HSE06 hybrid DFT run on CsRbSr2Sb2 [P4mm] finished: volume = 47.3 Å³/atom
r2SCAN meta-GGA run on orthorhombic Sn2GeSiO8 (100) surface [Imm2, No. 44], 9.7 Å slab finished: ionization energy = 7.53 eV
PET-MAD-S 1.6 (machine-learned potential) run on GaTi2N MAX phase, Sb on the Ti site (SbTi), sublattice concentration 1/16 finished: substitution energy = 4.89 eV
r2SCAN meta-GGA run on Sn2AuPtSr, (100) thin film, ca. 9 Å thick, in the ordered crystal's own setting, outermost Sn sites occupied by In finished: work function = 3.82 eV